Simulation summary

DFT (PBEsol) predicts that Pt₂Te(0001) in P6₃/mmc, no. 194 (13.0 Å film) has a mean density of states in a window of roughly ±0.2 eV centred on EF of 0.376 states/eV per atom.